Simulation summary

compound, case, theory, remark, result
an isolated pair of neutral Sb and Ba atoms, "lowest electronic state found, relative to the separate atoms", scalar-relativistic CCSD(T), not checked against measurements, E_int at R = 0.45 Å 5098.4 eV; E_int at R = 0.5 Å 3753.3 eV; E_int at R = 0.6 Å 2081.4 eV; E_int at R = 0.7 Å 1248.8 eV; E_int at R = 0.8 Å 795.7 eV; E_int at R = 0.9 Å 510.2 eV
"Rb–Bi pair (neutral atoms, isolated)", "lowest electronic state found, relative to the separate atoms", scalar-relativistic PBE0, "not checked against measurements; lacks spin-orbit coupling, which matters here", E_int at R = 3 Å -0.694 eV
an isolated pair of neutral Mg and Cl atoms, "lowest electronic state found, relative to the separate atoms", scalar-relativistic Hartree-Fock, not checked against measurements, E_int at R = 0.125 Å 10380.9 eV; E_int at R = 0.15 Å 7625.6 eV; E_int at R = 0.2 Å 4450.1 eV; E_int at R = 0.25 Å 2797.0 eV; E_int at R = 0.3 Å 1876.9 eV; E_int at R = 0.35 Å 1336.0 eV
an isolated pair of neutral P and Tc atoms, "lowest electronic state found, relative to the separate atoms", scalar-relativistic MP2, not checked against measurements, E_int at R = 0.5 Å 1205.1 eV; E_int at R = 0.6 Å 690.7 eV; E_int at R = 0.7 Å 423.1 eV; E_int at R = 0.8 Å 267.1 eV; E_int at R = 0.9 Å 168.0 eV; E_int at R = 1 Å 103.2 eV
"Na–Mn pair (neutral atoms, isolated)", "lowest electronic state found, relative to the separate atoms", scalar-relativistic MP2, not checked against measurements, E_int at R = 0.15 Å 9540.1 eV; E_int at R = 0.2 Å 5429.5 eV; E_int at R = 0.25 Å 3404.9 eV; E_int at R = 0.3 Å 2305.6 eV; E_int at R = 0.35 Å 1597.0 eV; E_int at R = 0.4 Å 1101.3 eV
an isolated pair of neutral O and Pb atoms, "lowest electronic state found, relative to the separate atoms", scalar-relativistic CCSD(T), "not checked against measurements; lacks spin-orbit coupling, which matters here", E_int at R = 0.9 Å 127.2 eV; E_int at R = 1 Å 79.76 eV; E_int at R = 1.1 Å 48.69 eV; E_int at R = 1.2 Å 27.85 eV; E_int at R = 1.3 Å 14.43 eV; E_int at R = 1.4 Å 5.967 eV
"Ar–La pair (neutral atoms, isolated)", "lowest electronic state found, relative to the separate atoms", scalar-relativistic CCSD(T), not checked against measurements, E_int at R = 0.9 Å 265.2 eV; E_int at R = 1 Å 183.7 eV; E_int at R = 1.1 Å 127.0 eV; E_int at R = 1.2 Å 87.76 eV; E_int at R = 1.3 Å 61.70 eV; E_int at R = 1.4 Å 43.82 eV
"He–Cu pair (neutral atoms, isolated)", "lowest electronic state found, relative to the separate atoms", scalar-relativistic CCSD(T), not checked against measurements, E_int at R = 0.6 Å 70.53 eV; E_int at R = 0.7 Å 41.80 eV; E_int at R = 0.8 Å 24.84 eV; E_int at R = 0.9 Å 14.72 eV; E_int at R = 1 Å 8.740 eV; E_int at R = 1.1 Å 5.254 eV
"Cd–Cs pair (neutral atoms, isolated)", "lowest electronic state found, relative to the separate atoms", scalar-relativistic Hartree-Fock, not checked against measurements, E_int at R = 1.4 Å 61.84 eV; E_int at R = 1.5 Å 43.78 eV; E_int at R = 1.6 Å 31.55 eV; E_int at R = 1.8 Å 17.17 eV; E_int at R = 2 Å 9.930 eV; E_int at R = 2.2 Å 6.068 eV
"He–Mo pair (neutral atoms, isolated)", "lowest electronic state found, relative to the separate atoms", scalar-relativistic CCSD(T), not checked against measurements, E_int at R = 1.3 Å 5.714 eV; E_int at R = 1.4 Å 3.963 eV; E_int at R = 1.5 Å 2.897 eV; E_int at R = 1.6 Å 2.041 eV; E_int at R = 1.8 Å 1.084 eV; E_int at R = 2 Å 0.639 eV
"Sn–Au pair (neutral atoms, isolated)", "lowest electronic state found, relative to the separate atoms", scalar-relativistic LDA, not checked against measurements, E_int at R = 1.5 Å 33.28 eV; E_int at R = 1.6 Å 19.79 eV; E_int at R = 1.8 Å 5.308 eV; E_int at R = 2 Å -0.681 eV; E_int at R = 2.2 Å -2.957 eV; E_int at R = 2.4 Å -3.609 eV
"Mo–Cd pair (neutral atoms, isolated)", "lowest electronic state found, relative to the separate atoms", scalar-relativistic PBE0, not checked against measurements, E_int at R = 0.8 Å 574.8 eV; E_int at R = 0.9 Å 347.0 eV; E_int at R = 1 Å 217.8 eV; E_int at R = 1.1 Å 141.3 eV; E_int at R = 1.2 Å 94.05 eV; E_int at R = 1.3 Å 63.86 eV
"Co–Y pair (neutral atoms, isolated)", "lowest electronic state found, relative to the separate atoms", scalar-relativistic PBE0, not checked against measurements, E_int at R = 2 Å -1.170 eV
"Xe–Cs pair (neutral atoms, isolated)", "lowest electronic state found, relative to the separate atoms", scalar-relativistic ωB97M-V, not checked against measurements, E_int at R = 0.35 Å 10502.3 eV; E_int at R = 0.4 Å 7304.9 eV; E_int at R = 0.45 Å 5236.5 eV; E_int at R = 0.5 Å 3834.9 eV; E_int at R = 0.6 Å 2118.6 eV; E_int at R = 0.7 Å 1291.7 eV
an isolated pair of neutral K and Mo atoms, "lowest electronic state found, relative to the separate atoms", scalar-relativistic MP2, not checked against measurements, E_int at R = 1.4 Å 25.23 eV; E_int at R = 1.5 Å 17.13 eV; E_int at R = 1.6 Å 11.79 eV; E_int at R = 1.8 Å 6.061 eV; E_int at R = 2 Å 3.336 eV
an isolated pair of neutral Pd and Sb atoms, "lowest electronic state found, relative to the separate atoms", scalar-relativistic r2SCAN, not checked against measurements, E_int at R = 2.4 Å -2.096 eV
"Mg–Br pair (neutral atoms, isolated)", "lowest electronic state found, relative to the separate atoms", scalar-relativistic LDA, not checked against measurements; the basis may hold a barely bound electron too tightly, E_int at R = 0.6 Å 502.0 eV
"Ti–Xe pair (neutral atoms, isolated)", "lowest electronic state found, relative to the separate atoms", scalar-relativistic MP2, not checked against measurements, E_int at R = 1.5 Å 29.57 eV; E_int at R = 1.6 Å 20.60 eV; E_int at R = 1.8 Å 10.32 eV; E_int at R = 2.2 Å 2.820 eV; E_int at R = 2.4 Å 1.546 eV; E_int at R = 2.6 Å 0.929 eV
"He–Au pair (neutral atoms, isolated)", "lowest electronic state found, relative to the separate atoms", scalar-relativistic CCSD(T), not checked against measurements, E_int at R = 2.4 Å 0.165 eV; E_int at R = 2.6 Å 0.087 eV; E_int at R = 2.8 Å 0.041 eV
"Li–I pair (neutral atoms, isolated)", "lowest electronic state found, relative to the separate atoms", scalar-relativistic r2SCAN, not checked against measurements, E_int at R = 0.1 Å 10569.2 eV; E_int at R = 0.125 Å 7309.9 eV; E_int at R = 0.15 Å 5347.5 eV; E_int at R = 0.2 Å 3177.8 eV; E_int at R = 0.25 Å 2021.4 eV; E_int at R = 0.3 Å 1341.7 eV
"Xe–Hf pair (neutral atoms, isolated)", "lowest electronic state found, relative to the separate atoms", scalar-relativistic LDA, "not checked against measurements; lacks spin-orbit coupling, which matters here", E_int at R = 3.25 Å -0.143 eV; E_int at R = 3.5 Å -0.127 eV
an isolated pair of neutral Cl and Pt atoms, "lowest electronic state found, relative to the separate atoms", scalar-relativistic PBE0, not checked against measurements, E_int at R = 0.7 Å 601.9 eV; E_int at R = 0.8 Å 360.6 eV; E_int at R = 0.9 Å 217.6 eV
"Ca–Lu pair (neutral atoms, isolated)", "lowest electronic state found, relative to the separate atoms", scalar-relativistic r2SCAN, not checked against measurements, E_int at R = 0.7 Å 588.4 eV; E_int at R = 0.8 Å 353.5 eV; E_int at R = 0.9 Å 217.3 eV; E_int at R = 1 Å 137.9 eV; E_int at R = 1.1 Å 89.74 eV; E_int at R = 1.2 Å 59.85 eV
"Ge–Tl pair (neutral atoms, isolated)", "lowest electronic state found, relative to the separate atoms", scalar-relativistic ωB97M-V, "not checked against measurements; lacks spin-orbit coupling, which matters here", E_int at R = 1.8 Å 5.246 eV; E_int at R = 2 Å 1.384 eV; E_int at R = 2.2 Å -0.657 eV; E_int at R = 2.4 Å -1.542 eV